a-InGaZnO (In:Ga:Zn = 2:3:1), Ga atom (neighbours O at 1.85, 1.86, 1.86 and 1.86 Å; nearest metal Zn at 2.99 Å; 2.24 Å from the defect) at an O vacancy (charge +2; the missing O was bonded to 1 In, 2 Ga and 1 Zn; nearest metals Ga at 1.9 Å, Ga at 2.2 Å, Zn at 2.3 Å, In at 2.7 Å and Ga at 3.0 Å) by LAK ΔSCF on r2SCAN geometries (remark: not checked against measurements; a learned potential made the glass; without the cell's charged background, about 0.2 eV higher per unit of positive charge) -> ΔEB(Ga 2p) with respect to the pristine-film Ga average 0.67 eV
beta-MoCl₃ by r2SCAN+rVV10//rev-vdW-DF2 (remark: not checked against measurements; open d shells are described poorly without a U) -> formation free energy at 200 °C including harmonic vibrational contributions, with solid Mo and Cl₂ gas at 1 bar as reference states -0.941 eV atom⁻¹, formation free energy at 300 °C including harmonic vibrational contributions, with solid Mo and Cl₂ gas at 1 bar as reference states -0.880 eV atom⁻¹, formation free energy at 400 °C including harmonic vibrational contributions, with solid Mo and Cl₂ gas at 1 bar as reference states -0.820 eV atom⁻¹
the gas-phase dissociation NbCl5(NH3)⁻ → NbCl4(NH3) + Cl⁻ by ωB97M-V//ωB97X-D3(BJ) (remark: not checked against measurements) -> D(0 K) 2.36 eV
*CH₃NH → *CH₃ + *NH on the Si-terminated (112) facet of tetragonal-phase MoSi₂ by optB88-vdW//rev-vdW-DF2 (remark: not checked against measurements) -> reaction energy with each species adsorbed separately -0.86 eV